orthorhombic CsRbAuP (Ama2), (0 1 0) face, 7.6 Å thick film; r2SCAN; work function: 1.67 eV
tetragonal V$_{5}$Cr$_{4}$Zn (P4/mmm), (1 0 1) face, 5.7 Å thick film; r2SCAN+rVV10; work function: 3.94 eV
IrSnSe (P21/c), (001) surface, 8.9 Å film; optB86b-vdW; work function: 4.89 eV
monoclinic Hf$_{2}$S$_{3}$ (C2/m), (0 1 0) face, 10.6 Å thick film; PBEsol; work function: 4.05 eV
ThNiSi (I41md), (110) surface, 10.0 Å film; r2SCAN+rVV10; work function: 3.58 eV
tetragonal SrAu$_{2}$Zn$_{2}$ (I4/mmm), (1 0 0) face, 6.3 Å thick film; optB86b-vdW; work function: 3.80 eV
monoclinic W$_{3}$Al$_{8}$ (C2/m), (1 0 0) face, 8.9 Å thick film; LDA; work function: 4.33 eV
tetragonal Ta$_{2}$MoPd (P4/mmm), (1 1 0) face, 4.6 Å thick film; r2SCAN; work function: 4.36 eV
Mg6Pd2Cu (P-3m1), (11-20) surface, 4.6 Å film; HSE12s; work function: 3.41 eV
rhombohedral SrMgPd$_{2}$ (R-3m), (11-20) face, 9.0 Å thick film; HSE06; work function: 3.29 eV
tetragonal ordered Ta$_{0.5}$Nb$_{0.5}$Mo (P4/mmm), (1 1 0) face, 9.0 Å thick film; optB88-vdW; work function: 4.73 eV
trigonal PtSeTe (P3m1), (11-20) face, 7.9 Å thick film; r2SCAN+SOC; work function: 5.10 eV
TaRu2Ge, (100) film, about 8 Å thick (on the ordered crystal's own axes), with Cu for the outermost Ru; LDA; work function: 4.61 eV
hexagonal ScV$_{2}$B$_{6}$ (P6/mmm), (10-10) face, 4.5 Å thick film; HSE06; work function: 5.31 eV
Pd$_{4}$Cu$_{3}$Ga$_{2}$, (10-10)-oriented film, around 7 Å in thickness, indices relative to the ordered structure's axes, outermost Cu exchanged for Ag; PBEsol; work function: 4.52 eV
orthorhombic RhPd$_{5}$ (Cmmm), (0 1 0) face, 17.4 Å thick film; optB88-vdW; work function: 5.11 eV
trigonal Au$_{2}$ZnGa$_{2}$ (P-3m1), (0001) face, 5.3 Å thick film; PBEsol (remark: doubtful); work function: 4.44 eV
tetragonal ordered Mg$_{0.5}$Zn$_{0.5}$Sc (P4/mmm), (1 1 0) face, 7.0 Å thick film; r2SCAN; work function: 3.69 eV
tetragonal YB$_{2}$C$_{2}$ (I4/mcm), (1 0 1) face, 12.7 Å thick film; optB86b-vdW; work function: 3.38 eV
Pd4AgSn, (100) film, about 8 Å thick (on the ordered crystal's own axes), with Ni for the outermost Pd; HSE06 (remark: doubtful); work function: 3.89 eV
IrCo3Te8 (C2/m), sheet, 1 layer; MS-PBEl (remark: doubtful); work function: 4.95 eV
tetragonal Mg$_{5}$PdCu$_{4}$ (P4/mmm), (1 1 0) face, 4.4 Å thick film; r2SCAN+SOC; work function: 3.63 eV
tetragonal ordered YGa$_{0.2}$Al$_{0.8}$ (P4/mmm), (1 1 0) face, 10.1 Å thick film; r2SCAN; work function: 3.30 eV
BaIrNiCu (R3m), (11-20) surface, 8.4 Å film; HISS; work function: 3.12 eV
tetragonal MgSnP (P4/nmm), (1 0 0) face, 17.5 Å thick film; r2SCAN; work function: 3.90 eV
LaAuCu$_{2}$, (11-20)-oriented film, around 9 Å in thickness, indices relative to the ordered structure's axes, outermost Au exchanged for Zn; HSE06 (remark: doubtful: this k-mesh is coarse for a metal); work function: 3.50 eV
orthorhombic NiCu$_{5}$Al$_{6}$ (Cmmm), (0 1 0) face, 12.3 Å thick film; v2-sregTM (remark: doubtful: the k-mesh, or the interpolation on it, may be too coarse); work function: 4.63 eV
trigonal Ag$_{5}$Al (P-3m1), (11-20) face, 8.7 Å thick film; SCAN+rVV10; work function: 4.37 eV
Cs3NaTe4 (Immm), (010) surface, 9.7 Å film; SCAN+rVV10; work function: 3.59 eV
Sn2Si3C2Ge3 (I-4m2), (100) surface, 7.5 Å film; HSE06 (remark: doubtful: the cells may differ in a second way, such as a distortion that only some of them made, so their differences needn't come from the stated change); work function: 4.93 eV
orthorhombic SrPd$_{5}$Bi$_{2}$ (Immm), (0 0 1) face, 11.5 Å thick film; HSE06; work function: 4.43 eV
tetragonal ordered Ba$_{0.8}$Sr$_{0.2}$Zn (P4/mmm), (1 1 0) face, 11.2 Å thick film; r2SCAN+SOC; work function: 2.54 eV